With r²SCAN, we obtain for ThPt2Zn4 in I4/mmm a mass density of 12.61 g cm⁻³, an energy relative to the most stable decomposition products of 220 meV atom⁻¹, an atomization energy per atom of 3.82 eV atom⁻¹ and an electronic DOS g(E$_{F}$) of 0.37 per eV per atom.
With r²SCAN, we obtain for tetragonal sodium iridium oxide Na$_{4}$IrO$_{4}$ in No. 87 a mass density of 4.87 g cm⁻³, an energy relative to the most stable decomposition products of -36 meV atom⁻¹ and an atomization energy per atom of 3.97 eV atom⁻¹.
With r²SCAN, we obtain for FePd4 in P4/mmm a mass density of 11.03 g cm⁻³, an energy relative to the most stable decomposition products of 14 meV atom⁻¹, an atomization energy per atom of 4.35 eV atom⁻¹ and an electronic DOS g(E$_{F}$) of 0.66 per eV per atom.
Calculations on orthorhombic lithium cadmium chloride Li$_{2}$CdCl$_{4}$ in No. 74 with r²SCAN yield a mass density of 2.95 g cm⁻³, an energy relative to the most stable decomposition products of -1 meV atom⁻¹ and an atomization energy per atom of 3.12 eV atom⁻¹.